DFT results

When a bilayer of GaSe-type Ga2SSe (Se-Ga-Ga-S from the bottom) on HfS2 sliding from AbC AbbA to AbC BccB stacking (stacking order: bottom → top, anions: uppercase, in-plane lattices: strained to match) is calculated with rev-vdW-DF2 (remark: not checked against measurements), the lattice constant is 3.654 Å, the change in the electrostatic potential discontinuity, top-side minus bottom-side vacuum is -18.9 mV and the half the magnitude of the change in 2D out-of-plane polarization on switching is 0.084 pC/m. When a bilayer of PtSSe (Se-Pt-S from the bottom) on PtSe2 sliding from AbC AbC to AbC BcA stacking (sites lettered from the bottom, anions in capitals, strained to a common lattice) is calculated with r2SCAN+rVV10 (remark: not checked against measurements), the lattice constant is 3.646 Å, the ε_biax(PtSe₂ layer) is -1.12 %, the in-plane biaxial strain of the PtSSe (Se-Pt-S, bottom to top) layer is 1.09 %, the absolute value of the vacuum potential step across an isolated PtSSe layer held at this lattice is 0.736 V, the change in the electrostatic potential discontinuity, top-side minus bottom-side vacuum is -7.8 mV and the half the magnitude of the change in 2D out-of-plane polarization on switching is 0.035 pC/m. When 4-layer GaSe with AbbA BccB CbbC AccA stacking (anion positions in capital letters, lowest atomic plane first) is calculated with LDA (remark: not checked against measurements), the lattice parameter fixed to that of the isolated monolayer is 3.706 Å, the potential step (top vacuum minus bottom vacuum) is 0.0 mV and the 2D sheet polarization normal to the plane (positive toward the top) is 0.000 pC/m. We ran optB86b-vdW on a bilayer of ZrSSe (S-Zr-Se from the bottom) on GaSe sliding from AbbA BcA to AbbA CaB stacking (stacking order: bottom → top, anions: uppercase, in-plane lattices: strained to match) (remark: not checked against measurements) and found that its lattice constant is 3.741 Å, its change in the electrostatic potential discontinuity, top-side minus bottom-side vacuum is 52.9 mV and its half the magnitude of the change in 2D out-of-plane polarization on switching is 0.234 pC/m. We ran optB86b-vdW on HfSSe on ZrS₂ with the S plane at the interface (S-Hf-Se upward), sliding from AbC AcB to AbC BaC stacking (stacking order: bottom → top, anions: uppercase, in-plane lattices: strained to match) (remark: not checked against measurements) and found that its lattice constant is 3.662 Å, its change in the electrostatic potential discontinuity, top-side minus bottom-side vacuum is -71.4 mV and its half the magnitude of the change in 2D out-of-plane polarization on switching is 0.316 pC/m. When a 6-layer WSe₂ film with AbA CaC AbA CaC AbA BcB layer stacking (anion positions in capital letters, lowest atomic plane first) is calculated with optB86b-vdW (remark: not checked against measurements), the lattice parameter fixed to that of the isolated monolayer is 3.297 Å, the potential step (top vacuum minus bottom vacuum) is -51.1 mV and the 2D sheet polarization normal to the plane (positive toward the top) is -0.452 pC/m. We ran LDA on a bilayer of WSiGeN4 (N-Si-N-W-N-Ge-N from the bottom) on WSiGeN4 (N-Ge-N-W-N-Si-N from the bottom) sliding from AbBcBbA BaAcAaB to AbBcBbA CbBaBbC stacking (anion positions in capital letters, lowest atomic plane first) (remark: not checked against measurements) and found that its lattice parameter fixed to that of the isolated monolayer is 2.932 Å, its sliding barrier (out of AbBcBbA BaAcAaB stacking) is 51.97 meV per unit cell, its sliding barrier per area (out of AbBcBbA BaAcAaB stacking) is 6.979 meV/Å², its sliding barrier (out of AbBcBbA CbBaBbC stacking) is 0.19 meV per unit cell and its peak interlayer shear stress (out of AbBcBbA BaAcAaB stacking) is 1449 MPa. When a CuInP2S6-type monolayer of AgBiP2Se6 (relaxed from a polar start, dipole pointing up) is calculated with r²SCAN (remark: not checked against measurements; it has no polar well), the lattice constant is 6.710 Å, the distance between the top and bottom atomic planes is 3.58 Å and the vacuum-to-vacuum electrostatic potential step (top minus bottom) is 0.027 V. We ran optB86b-vdW on 6-layer MoS₂ in AbA BcB CaC BcB CaC BcB stacking (anion positions in capital letters, lowest atomic plane first) (remark: not checked against measurements) and found that its lattice parameter fixed to that of the isolated monolayer is 3.161 Å, its potential step (top vacuum minus bottom vacuum) is -59.5 mV and its 2D sheet polarization normal to the plane (positive toward the top) is -0.527 pC/m. We ran r2SCAN+rVV10 on a bilayer of WSSe (S-W-Se from the bottom) on WSSe (Se-W-S from the bottom) sliding from AbA BcB to AbA CaC stacking (under a vertical pressure of 8 GPa, sites lettered from the bottom, anions in capitals) (remark: not checked against measurements) and found that its lattice parameter fixed to that of the isolated monolayer is 3.237 Å, its absolute value of the vacuum potential step across an isolated WSSe layer held at this lattice is 0.716 V, its change in the electrostatic potential discontinuity, top-side minus bottom-side vacuum is 313.8 mV, its half the magnitude of the change in 2D out-of-plane polarization on switching is 1.389 pC/m, its barrier height along the sliding path is 57.10 meV per unit cell and its lateral sliding barrier divided by the in-plane cell area is 6.294 meV/Å². When a bilayer of α-In2Se3-type In2S3 (fourfold side down) on α-In2Se3-type In2S3 (fourfold side up) sliding from AcBbA BcCaB to AcBbA CaAbC stacking (at -4% biaxial strain, sites lettered from the bottom, anions in capitals) is calculated with r2SCAN+rVV10 (remark: not checked against measurements; a layer's own planes slip at some shifts, so it may keep its form only by symmetry), the lattice const. (fixed to the 1L value at this strain) is 3.713 Å, the change in the electrostatic potential discontinuity, top-side minus bottom-side vacuum is -4.8 mV, the half the magnitude of the change in 2D out-of-plane polarization on switching is 0.021 pC/m, the energy per unit area required to separate the layers is 15.80 meV/Å² and the τ_max for interlayer sliding is 288 MPa. We ran LDA on an antiparallel bilayer of CdCl2 sliding from AbC AcB to AbC BaC stacking (sites lettered from the bottom, anions in capitals) (remark: not checked against measurements) and found that its lattice parameter fixed to that of the isolated monolayer is 3.747 Å, its change in the electrostatic potential discontinuity, top-side minus bottom-side vacuum is 16.9 mV, its half the magnitude of the change in 2D out-of-plane polarization on switching is 0.075 pC/m, its barrier height along the sliding path is 12.14 meV per unit cell, its lateral sliding barrier divided by the in-plane cell area is 0.999 meV/Å² and its τ_max for interlayer sliding is 239 MPa.